crystal	space group	system	method	remark	result
Sr2CrNbO6	Fm-3m	no spin	LDA+U	doubtful: it includes the strain energy of another functional's geometry	energy relative to the FM-initialized state 2525 meV per Cr atom
Al3ZnNb2	No. 166	-	r2SCAN	-	bulk modulus B0 154 GPa